Computed values

Task: estimate the DFT (r2SCAN) result for a Zn atom (bonded to 4 O; 3.43 Å from the defect) at an O vacancy holding two H (charge +2; as one H on metal and a hydroxyl; the missing O was bonded to 2 In and 1 Zn; nearest metals In at 2.1 Å, Zn at 2.1 Å, In at 2.2 Å, Ga at 2.9 Å and Zn at 3.4 Å) in melt-quenched amorphous InGaZnO<sub>4</sub> (quench rate 3 K/ps) (remark: not checked against measurements; a learned potential made the glass; without the cell's charged background, about 0.2 eV higher per unit of positive charge; with the core hole its sign may differ).
Answer: initial-state chemical shift of the Zn 1s binding energy from its mean in the defect-free film -0.17 eV and ΔE<sub>B</sub>(Zn 1s, initial state) with respect to the same site in the defect-free cell -0.23 eV

Q: What does DFT (r2SCAN) give for a Zn atom (bonded to 4 O; 3.29 Å from the defect) at an O vacancy holding one H (charge -1; as H on metal; the missing O was bonded to 2 In and 2 Zn; nearest metals Zn at 2.0 Å, In at 2.1 Å, In at 2.3 Å, Zn at 2.4 Å and Ga at 2.7 Å) in In-Ga-Zn oxide (amorphous, 2:1:2 metal atomic ratio) (remark: not checked against measurements; a learned potential made the glass; it may ionize in a larger cell; metals trap two of the electrons, and in HSE06 such forms are almost never as stable as charge +1; without the cell's charged background, about 0.2 eV higher per unit of positive charge; with the core hole its sign may differ)?
A: The initial-state chemical shift of the Zn 1s binding energy from its mean in the defect-free film is 0.02 eV and the ΔE<sub>B</sub>(Zn 1s, initial state) with respect to the same site in the defect-free cell is 0.06 eV.

Task: estimate the DFT (r2SCAN) result for a Zn atom (bonded to 4 O; 3.53 Å from the defect) at interstitial H (charge +1; as a hydroxyl; nearest metals Ga at 2.5 Å, In at 2.7 Å, In at 3.0 Å, In at 3.3 Å and Zn at 3.5 Å) in In-Ga-Zn oxide (amorphous, 2:1:1 metal atomic ratio) (remark: not checked against measurements; a learned potential made the glass; without the cell's charged background, about 0.2 eV higher per unit of positive charge; with the core hole its sign may differ).
Answer: initial-state chemical shift of the Zn 1s binding energy from its mean in the defect-free film -0.01 eV and ΔE<sub>B</sub>(Zn 1s, initial state) with respect to the same site in the defect-free cell 0.05 eV

Q: What does DFT (r2SCAN) give for a Zn atom (bonded to 4 O; 3.32 Å from the defect) at an O vacancy holding two H (charge 0; as two H on metals; the missing O was bonded to 3 In and 1 Ga; nearest metals Ga at 1.9 Å, In at 2.3 Å, In at 2.3 Å, In at 2.4 Å and In at 3.5 Å) in In-Ga-Zn oxide (amorphous, 5:1:3 metal atomic ratio) (remark: not checked against measurements; a learned potential made the glass; with the core hole its sign may differ)?
A: The initial-state chemical shift of the Zn 1s binding energy from its mean in the defect-free film is -0.02 eV and the ΔE<sub>B</sub>(Zn 1s, initial state) with respect to the same site in the defect-free cell is 0.09 eV.

Task: estimate the DFT (r2SCAN) result for a Zn atom (bonded to 4 O; 3.34 Å from the defect) at an O vacancy holding one H (charge +1; as H on metal; the missing O was bonded to 1 In and 3 Zn; nearest metals Zn at 1.9 Å, Zn at 2.0 Å, In at 2.4 Å, Zn at 2.8 Å and Zn at 3.1 Å) in amorphous In-Zn oxide (In:Zn = 1:5) (remark: not checked against measurements; a learned potential made the glass; without the cell's charged background, about 0.2 eV higher per unit of positive charge; with the core hole its sign may differ).
Answer: initial-state chemical shift of the Zn 1s binding energy from its mean in the defect-free film 0.72 eV and ΔE<sub>B</sub>(Zn 1s, initial state) with respect to the same site in the defect-free cell 0.13 eV

Q: What does DFT (r2SCAN) give for a Zn atom (bonded to 4 O; 3.32 Å from the defect) at an O vacancy (charge 0; the missing O was bonded to 2 In and 3 Zn; nearest metals Zn at 1.7 Å, In at 2.0 Å, Zn at 2.2 Å, Zn at 2.6 Å and In at 2.6 Å) in amorphous ternary oxide containing indium and zinc in a mole ratio of 1 to 1 (remark: not checked against measurements; a learned potential made the glass; with the core hole its sign may differ)?
A: The initial-state chemical shift of the Zn 1s binding energy from its mean in the defect-free film is 0.24 eV and the ΔE<sub>B</sub>(Zn 1s, initial state) with respect to the same site in the defect-free cell is 0.09 eV.

Task: estimate the DFT (r2SCAN) result for a Zn atom (bonded to 5 O; 3.02 Å from the defect) at interstitial H (charge +1; as a hydroxyl; nearest metals In at 2.5 Å, In at 2.7 Å, In at 2.7 Å, Zn at 2.8 Å and Zn at 3.0 Å) in In-Ga-Zn oxide (amorphous, 5:1:6 metal atomic ratio) (remark: not checked against measurements; a learned potential made the glass; without the cell's charged background, about 0.2 eV higher per unit of positive charge; with the core hole its sign may differ).
Answer: initial-state chemical shift of the Zn 1s binding energy from its mean in the defect-free film -0.03 eV and ΔE<sub>B</sub>(Zn 1s, initial state) with respect to the same site in the defect-free cell 0.07 eV

Task: estimate the DFT (r2SCAN) result for a Zn atom (bonded to 4 O; 3.80 Å from the defect) at an O vacancy holding two H (charge 0; as two H on metals; the missing O was bonded to 4 In; nearest metals In at 2.1 Å, In at 2.2 Å, In at 2.7 Å, In at 3.0 Å and In at 3.5 Å) in amorphous ternary oxide containing indium and zinc in a mole ratio of 2 to 1 (remark: not checked against measurements; a learned potential made the glass; the structure isn't a minimum in HSE06; with the core hole its sign may differ).
Answer: initial-state chemical shift of the Zn 1s binding energy from its mean in the defect-free film 0.22 eV and ΔE<sub>B</sub>(Zn 1s, initial state) with respect to the same site in the defect-free cell -0.12 eV

Task: estimate the DFT (r2SCAN) result for a Zn atom (bonded to 4 O; 3.02 Å from the defect) at interstitial H (charge +1; as a hydroxyl; nearest metals Ga at 2.4 Å, In at 2.6 Å, In at 2.9 Å, Zn at 3.0 Å and Ga at 3.1 Å) in In-Ga-Zn oxide (amorphous, 2:3:1 metal atomic ratio) (remark: not checked against measurements; a learned potential made the glass; includes a lasting rearrangement of the glass; without the cell's charged background, about 0.2 eV higher per unit of positive charge; with the core hole its sign may differ).
Answer: initial-state chemical shift of the Zn 1s binding energy from its mean in the defect-free film -0.25 eV and ΔE<sub>B</sub>(Zn 1s, initial state) with respect to the same site in the defect-free cell -0.09 eV

Task: estimate the DFT (r2SCAN) result for a Zn atom (bonded to 4 O; 3.48 Å from the defect) at interstitial H (charge -1; as H on metal; nearest metals Ga at 1.6 Å, Zn at 2.4 Å, Ga at 3.0 Å, Ga at 3.2 Å and Zn at 3.3 Å) in amorphous ternary oxide containing gallium and zinc in a mole ratio of 1 to 1 (remark: not checked against measurements; a learned potential made the glass; usually not the lowest form at this charge; without the cell's charged background, about 0.2 eV higher per unit of positive charge; with the core hole its sign may differ).
Answer: initial-state chemical shift of the Zn 1s binding energy from its mean in the defect-free film -0.30 eV and ΔE<sub>B</sub>(Zn 1s, initial state) with respect to the same site in the defect-free cell 0.04 eV

Task: estimate the DFT (r2SCAN) result for a Zn atom (bonded to 3 O; to 4 O without the defect; 1.77 Å from the defect) at an O vacancy (charge 0; the missing O was bonded to 1 In, 1 Ga and 1 Zn; nearest metals In at 1.1 Å, Zn at 1.8 Å, Ga at 2.9 Å, Zn at 3.1 Å and Zn at 3.3 Å) in In-Ga-Zn oxide (amorphous, 1:1:4 metal atomic ratio) (remark: not checked against measurements; a learned potential made the glass; with the core hole its sign may differ).
Answer: initial-state chemical shift of the Zn 1s binding energy from its mean in the defect-free film 0.68 eV and ΔE<sub>B</sub>(Zn 1s, initial state) with respect to the same site in the defect-free cell 0.59 eV

Task: estimate the DFT (r2SCAN) result for a Zn atom (neighbours O at 1.99, 1.99 and 1.99 Å; H at 1.62 Å; nearest metal Zn at 2.91 Å; 1.62 Å from the defect) at interstitial H (charge -1; as H on metal; nearest metals Zn at 1.6 Å, Zn at 1.8 Å, In at 2.2 Å, Zn at 2.6 Å and Zn at 3.4 Å) in amorphous ternary oxide containing indium and zinc in a mole ratio of 1 to 3 (remark: not checked against measurements; a learned potential made the glass; usually not the lowest form at this charge; includes a lasting rearrangement of the glass; without the cell's charged background, about 0.2 eV higher per unit of positive charge; with the core hole its sign may differ).
Answer: initial-state chemical shift of the Zn 1s binding energy from its mean in the defect-free film 0.53 eV and ΔE<sub>B</sub>(Zn 1s, initial state) with respect to the same site in the defect-free cell 0.28 eV